First-principles data

surface obtained by adding 12.6 F atoms per nm² to bare Al(100), recoil ejection of AlF from the surface, kick along the outward normal to the group AlF as a whole with ligands that it shared with its neighbours, which has 5 Al-F, 2 Al-Al and 1 F-Al bonds to the surface and whose Al lies 1.16 Å below the highest atom, 1.27 nm² cell at 0 K, one trajectory after a recoil of 13.35 eV
functional: r2SCAN molecular dynamics
E_kin,⊥(AlF) at t = 72.1 fs: 3.22 eV
E_kin,⊥(AlF) at t = 87.09 fs: 2.29 eV
E_kin,⊥(AlF) at t = 107.18 fs: 0.94 eV
E_kin,⊥(AlF) at t = 141.3 fs: 0.38 eV